- CoSi2(001)/Si(001) interface, sevenfold-coordinated structure, with Er substituted for Co, 1.69×10¹⁴ atoms/cm²: r²SCAN (remark: another sort of site lies lower; a lone dopant may differ; an idealized interface; this method failed its lab check) change in n-type Schottky barrier height (doped − undoped) -0.33 eV
- Ni (111) grown on rhombohedral Ga2O3 (0001): r2SCAN+rVV10 minimum interfacial distance 2.46 angstrom, interfacial dipole energy -0.04 eV
- PbHfO3/SrHfO3 interface grown on PrScO3(001): a dielectric-dependent hybrid+SOC hole barrier from PbHfO3 into SrHfO3 1.271 eV, theoretical Eg(PbHfO3) 3.424 eV, theoretical Eg(SrHfO3) 6.371 eV
- P63/mmc PtSb(10-10) on Cmce Bi2TeO6(110): r2SCAN+rVV10 with HSE06 band edges (remark: this method failed a lab check: a barrier's change between two metals on one substrate) φBn 0.43 eV, φBp 2.54 eV
- Ba2In2O5 (100)/CuCrO2 (1-102) interface: r2SCAN+rVV10 with HSE06 band edges hole barrier from Ba2In2O5 into CuCrO2 1.32 eV, electron barrier from CuCrO2 into Ba2In2O5 0.24 eV
- Cmcm ZrSi2(010) on R-3m Ba3V2O8(01-12): r2SCAN+rVV10 with HSE06 band edges (remark: this method failed a lab check: a barrier's change between two metals on one substrate) φBn 1.42 eV, φBp 3.92 eV
- PdGe on GaAs (001): r²SCAN energy per unit interface area 0.83 J m-2
- ZnGa2O4 (111)/CuInO2 (01-12) interface: r2SCAN+rVV10 with HSE06 band edges hole barrier from ZnGa2O4 into CuInO2 -2.20 eV, electron barrier from CuInO2 into ZnGa2O4 0.53 eV
- Ga (100) grown on SrSe (100): r2SCAN+rVV10 (remark: this method failed a lab check: work of separation) separation work 0.60 J m-2
- FeF2 (001)/FeSi (100) interface: r2SCAN+rVV10 with HSE06 band edges hole barrier from FeF2 into FeSi -0.90 eV, electron barrier from FeSi into FeF2 1.35 eV
- Ga2AsP (100) [zincblende (110)]/InGaP2 (100) [zincblende (110)] interface: HSE (remark: not checked against measurements) hole barrier from Ga2AsP into InGaP2 0.15 eV, electron barrier from InGaP2 into Ga2AsP 0.12 eV
- CoAl on diamond (111): r²SCAN energy per unit interface area 3.57 J m-2
- a-Ge0.7Al0.3O1.85/GaN stack: dielectric-dependent PBE0 (remark: a learned potential made the glass) theoretical energy gap of the insulator 6.758 eV
- CoF2 (100)/hexagonal Si3N4 (10-10) interface: r2SCAN+rVV10 with HSE06 band edges hole barrier from CoF2 into Si3N4 0.33 eV, electron barrier from Si3N4 into CoF2 -0.49 eV
- crystalline Ni3Ru/a-ZrO2, with 4.5 interfacial O atoms per nm²: r2SCAN with HSE06 band edges (remark: a learned potential made the glass; doubtful) φBp 2.667 eV
- Nb(110) on HfC(110) (rock salt structure): r2SCAN+rVV10 separation between the metal and substrate slabs 1.34 angstrom